First-principles data

- YScAs<sub>2</sub>O<sub>8</sub> (I-4m2), neutral vacant As site (site 2 of 2), supercell size: 36 atoms: DD-RSH-CAM calculated HOMO-LUMO energy gap ΔE<sub>HL</sub> 1.750 eV, total spin moment m<sub>s</sub> of the cell 1 Bohr magnetons, largest atomic spin magnetic moment 0.283 Bohr magnetons
- rock-salt InN (Fm-3m), Co substituting for In, 1 in 16: BLYP calculated HOMO-LUMO energy gap ΔE<sub>HL</sub> 0.000 eV
- ordered Hg<sub>0.6</sub>Zn<sub>0.4</sub>Te (C2), Cd on the Hg site (site 2 of 2), 1 out of 9: PBEsol calculated HOMO-LUMO energy gap ΔE<sub>HL</sub> 0.026 eV
- InSb<sub>2</sub>Se<sub>3</sub> (P-3m1), neutral vacant Sb site (3-fold site), supercell size: 48 atoms: LDA calculated HOMO-LUMO energy gap ΔE<sub>HL</sub> 0.000 eV